## γ-dicalcium silicate
r2SCAN+D3(BJ) results
remark: without LO-TO splitting
top zone-centre optical mode: 943 cm⁻¹